At the RPBE level, Geᵢ in CoSi₂ (cobalt disilicide) [Fm3̄m, cubic] (remark: not checked against measurements) shows a formation energy relative to the most stable Ge site in the extreme Co-rich limit, where a native defect has zero formation energy of 3.23 eV, a formation energy relative to the most stable Ge site in the extreme Si-rich limit, where a native defect has zero formation energy of 2.92 eV and a formation energy relative to the most stable Ge site, at the midpoint of the chemical potential range of 3.00 eV.
According to DFT (PBEsol), Ge on Si's site in NiSi [Pnma] (remark: not checked against measurements) has a formation energy relative to the most stable Ge site in the extreme Ni-rich limit, where a native defect has zero formation energy of 0.00 eV, a formation energy relative to the most stable Ge site in the extreme Si-rich limit, where a native defect has zero formation energy of 0.00 eV and a formation energy relative to the most stable Ge site, at the midpoint of the chemical potential range of 0.00 eV.
According to r2SCAN meta-GGA, Ge_Al in CuAl₂ (copper dialuminide) [I4/mcm, tetragonal] (remark: not checked against measurements) has a formation energy relative to the most stable Ge site in the extreme Cu-rich limit, where a native defect has zero formation energy of 0.00 eV, a formation energy relative to the most stable Ge site in the extreme Al-rich limit, where a native defect has zero formation energy of 0.09 eV and a formation energy relative to the most stable Ge site, at the midpoint of the chemical potential range of 0.00 eV.
At the DFT (PBEsol) level, Ge_Si in CoSi (cobalt monosilicide) [P2₁3, cubic] (remark: not checked against measurements) shows a formation energy relative to the most stable Ge site in the extreme Co-rich limit, where a native defect has zero formation energy of 0.00 eV, a formation energy relative to the most stable Ge site in the extreme Si-rich limit, where a native defect has zero formation energy of 0.00 eV and a formation energy relative to the most stable Ge site, at the midpoint of the chemical potential range of 0.00 eV.
At the RPBE level, Ge_Nb in NbSi₂ (niobium disilicide) [P6₂22, hexagonal] (remark: not checked against measurements) shows a formation energy relative to the most stable Ge site in the extreme Nb-rich limit, where a native defect has zero formation energy of 6.23 eV, a formation energy relative to the most stable Ge site in the extreme Si-rich limit, where a native defect has zero formation energy of 0.00 eV and a formation energy relative to the most stable Ge site, at the midpoint of the chemical potential range of 3.08 eV.
At the DFT (PBEsol) level, Ge_W in WSi₂ (tungsten disilicide) [I4/mmm, tetragonal] (remark: not checked against measurements) shows a formation energy relative to the most stable Ge site in the extreme W-rich limit, where a native defect has zero formation energy of 8.32 eV, a formation energy relative to the most stable Ge site in the extreme Si-rich limit, where a native defect has zero formation energy of 0.43 eV and a formation energy relative to the most stable Ge site, at the midpoint of the chemical potential range of 4.38 eV.
At the r2SCAN meta-GGA level, Ge_Si in RuSi (ruthenium monosilicide) [Pm3̄m, cubic] (remark: not checked against measurements) shows a formation energy relative to the most stable Ge site in the extreme Ru-rich limit, where a native defect has zero formation energy of 0.00 eV, a formation energy relative to the most stable Ge site in the extreme Si-rich limit, where a native defect has zero formation energy of 0.00 eV and a formation energy relative to the most stable Ge site, at the midpoint of the chemical potential range of 0.00 eV.
According to r2SCAN meta-GGA, Ge on Si's site in VSi2 [P6222] (remark: not checked against measurements) has a formation energy relative to the most stable Ge site in the extreme V-rich limit, where a native defect has zero formation energy of 0.00 eV, a formation energy relative to the most stable Ge site in the extreme Si-rich limit, where a native defect has zero formation energy of 0.00 eV and a formation energy relative to the most stable Ge site, at the midpoint of the chemical potential range of 0.00 eV.